DFT results

| Crystal | System | Method | Result |
|---|---|---|---|
| gaseous Si(iBu)Cl3 | name: trichloro(isobutyl)silane | ωB97M-V//ωB97X-D3(BJ) | C 2p share of the orbital emptied by vertical ionization 53 %; Cl 3p share of the orbital emptied by vertical ionization 32 %; H 1s share of the orbital emptied by vertical ionization 7 %; root-mean-square radius of the orbital emptied by vertical ionization 2.3 Å |
| gaseous RhCp(CO)2 | name: dicarbonyl(cyclopentadienyl)rhodium | ωB97M-V//ωB97X-D3(BJ) | C 2p share of the orbital emptied by vertical ionization 60 %; Rh 4d share of the orbital emptied by vertical ionization 29 %; O 2p share of the orbital emptied by vertical ionization 9 %; root-mean-square radius of the orbital emptied by vertical ionization 2.1 Å |
| gaseous InMe2(CH2tBu) | name: dimethyl(neopentyl)indium | ωB97M-V//ωB97X-D3(BJ) | C 2p share of the orbital emptied by vertical ionization 75 %; In 5p share of the orbital emptied by vertical ionization 11 %; H 1s share of the orbital emptied by vertical ionization 6 %; C 2s share of the orbital emptied by vertical ionization 4 %; root-mean-square radius of the orbital emptied by vertical ionization 2.2 Å |
| gaseous Hdmpd | name: 2,4-dimethyl-1,3-pentadiene | ωB97M-V//ωB97X-D3(BJ) | C 2p share of the orbital emptied by vertical ionization 90 %; H 1s share of the orbital emptied by vertical ionization 9 %; root-mean-square radius of the orbital emptied by vertical ionization 2.0 Å |